DFT results

With DFT-r2SCAN, we obtain for interstitial C in InAl3P4 (P-43m) (an ordered alloy) a nearest-neighbour C–P distance, charge state +2 of 1.76 Å, a nearest-neighbour C–P distance, charge state +1 of 1.79 Å, a nearest-neighbour C–P distance, charge state 0 of 1.77 Å and a nearest-neighbour C–P distance, charge state -1 of 1.77 Å.